{"formula": "Ni3GeSe2S2", "sg": "C2", "xc": "DFT (r2SCAN)", "remark": "without LO-TO splitting", "top optical phonon [cm-1]": 354}
{"formula": "La2ScInO6", "sg": "P21/c", "case": "n-type carriers", "xc": "HSE06 + spin-orbit coupling", "Seebeck coefficient at 600 K (doping 1e+18 per cm³) [μV/K]": -579, "Seebeck coefficient at 600 K (doping 1e+19 per cm³) [μV/K]": -384, "Seebeck coefficient at 600 K (doping 1e+20 per cm³) [μV/K]": -209, "Seebeck coefficient at 600 K (doping 1e+21 per cm³) [μV/K]": -84}
{"formula": "L12 hafnium trialuminide", "sg": "Pm-3m", "xc": "DFT (r2SCAN)", "resistivity rise at 300 K [% per K]": 0.39, "resistivity at 77 K [μΩ cm]": 0.99, "resistivity of 8nm wire along best of three axes at 300 K [μΩ cm]": 19, "current weighted mean free path at 300 K [nm]": 11, "Drude lifetime at 300 K [fs]": 11, "electronic thermal conductivity by Wiedemann Franz at 300 K [W/(m K)]": 89}
{"formula": "C4H6AgN3O3S", "sg": "P-1", "case": "free holes", "xc": "HSE06 + spin-orbit coupling", "remark": "The holes are so heavy that they may hop rather than move in bands, which the calculation assumes", "Seebeck coefficient at 600 K (doping 1e+18 per cm³) [μV/K]": 807, "Seebeck coefficient at 600 K (doping 1e+19 per cm³) [μV/K]": 608, "Seebeck coefficient at 600 K (doping 1e+20 per cm³) [μV/K]": 410, "Seebeck coefficient at 600 K (doping 1e+21 per cm³) [μV/K]": 209}
{"formula": "LuVO3 perovskite", "xc": "r2SCAN+U", "specific heat at 300 K [J/(g K)]": 0.355}
{"formula": "AgBiSeS", "sg": "P63mc", "xc": "HSE06 + spin-orbit coupling", "undoped conductivity over relaxation time (a, 600 K) [×10¹⁸ per Ω m s]": 0.0051, "undoped conductivity over relaxation time (a, 900 K) [×10¹⁸ per Ω m s]": 0.14, "undoped conductivity over relaxation time (c, 600 K) [×10¹⁸ per Ω m s]": 0.00064, "undoped conductivity over relaxation time (c, 900 K) [×10¹⁸ per Ω m s]": 0.017}
{"formula": "Rb2NaRhCl6", "sg": "P-3m1", "xc": "r2SCAN+rVV10", "rms displacement along one axis at 0 K (Rb) [Å]": 0.059, "rms displacement along one axis at 0 K (Na) [Å]": 0.071, "rms displacement along one axis at 0 K (Rh) [Å]": 0.040, "rms displacement along one axis at 0 K (Cl) [Å]": 0.062}
{"formula": "smirnite (Bi2O2(TeO3))", "xc": "r2SCAN+rVV10 and r2SCAN", "largest longitudinal e [C/m²]": 0.60, "largest longitudinal d [pC/N]": 10.7, "largest shear d [pC/N]": 25.5, "size of hydrostatic d [pC/N]": 0.7, "largest longitudinal g [mV m/N]": 55.4, "largest thickness coupling k2 [%]": 2.3}